First-principles data

crystal, system, theory, remark, anisotropic ¹⁰⁷Ag hyperfine constant b (A_∥ = a + 2b) [MHz]
α-aluminum oxide, "interstitial Ag atom, charge 0, spin 1/2, about C3 symmetry, nucleus: Ag with 2 Al at 2.17 to 2.41 Å and 6 O at 2.22 to 2.27 Å, part of the defect, 2.17 Å from the atom with the most spin", r2SCAN on HSE06 geometries, transition-metal guests' couplings missed their lab check; this charge is never the stable one, -21.4